First-principles data

| Compound | Space group | Case | Functional | Remark | Smallest-magnitude principal value of the ¹⁷O hyperfine tensor [MHz] | ¹⁷O principal hyperfine coupling constant (middle by magnitude) [MHz] | ¹⁷O principal hyperfine coupling constant (largest in magnitude) [MHz] | Core-polarization contribution to the ¹⁷O isotropic hyperfine coupling constant [MHz] |
|---|---|---|---|---|---|---|---|---|
| alpha-Al2O3 | R-3c | Hf on Al's site next to Zn on Al's site, charge -1, spin 1/2, about C1 symmetry, nucleus: O with 3 Al at 1.82 to 1.94 Å and 1 Hf at 2.08 Å, 2.08 Å from the atom with the most spin | DFT-HSE06 | - | 7.81 | -8.11 | 8.83 | 2.60 |
| polar orthorhombic hafnium dioxide | #29 | pair made of substitutional Mg on the Hf site and substitutional Ta on the Hf site (MgHf–TaHf), charge 0, spin 1/2, about C1 symmetry, nucleus: O with 1 Mg at 2.10 Å and 2 Hf at 2.24 Å, with the most spin | DFT-HSE06 | this charge is never the stable one; the electron may be partly the host's own | 77.7 | 79.1 | -301 | 108 |
| monoclinic ZrO2 | P21/c | F on O's site next to Sc on Zr's site, charge +1, spin 1/2, on the O site with 3 Zr at a mean 2.09 Å, about C1 symmetry, nucleus: O with 3 Zr at 2.05 to 2.17 Å, 2.74 Å from the atom with the most spin | DFT-HSE06 | - | 0.86 | 1.05 | -20.0 | 5.83 |
| cubic yttrium(III) oxide | #206 | substitutional Bi on the Y site (BiY), charge -1, spin 1/2, on the Y site with 6 O at a mean 2.28 Å, about C3 symmetry, nucleus: O with 4 Y at 2.25 to 2.32 Å, 5.69 Å from the atom with the most spin, mean of 3 alike | DFT-HSE06 | this charge is never the stable one | -1.00 | -1.04 | -1.90 | 0.15 |
| hafnium(IV) silicate (HfSiO4) | #141 | pair made of substitutional Al on the Si site and substitutional Y on the Hf site (AlSi–YHf), charge -1, spin 1/2, about Cs symmetry, nucleus: O with 1 Si at 1.63 Å and 2 Hf at 2.11 to 2.29 Å, 2.73 Å from the atom with the most spin, mean of 2 alike | DFT-HSE06 | - | -0.36 | -0.50 | -19.0 | 4.89 |
| hafnium zirconate (HfZrO4) | #7 | substitutional Y on the Hf site (YHf), polar orthorhombic phase, Hf and Zr in alternate (001) planes, charge +1, spin 1, about C1 symmetry, nucleus: O with 1 Hf at 2.01 Å, 1 Zr at 2.13 Å and 1 Y at 2.40 Å, 2.36 Å from the atom with the most spin | DFT-HSE06 | a lower, rearranged state exists; the defect's images may have set the spin's place | 5.80 | 7.03 | -68.3 | 21.7 |
| β-gallia | #12 | pair made of substitutional C on the O site and substitutional C on the O site (CO–CO), charge +1, spin 1/2, on the O site with 3 Ga at a mean 1.91 Å and the O site with 3 Ga at a mean 1.91 Å, about Ci symmetry, nucleus: O with 4 Ga at 1.90 to 2.11 Å, 3.18 Å from the atom with the most spin, mean of 2 alike | DFT-HSE06 | - | -8.12 | -8.27 | -15.2 | 1.67 |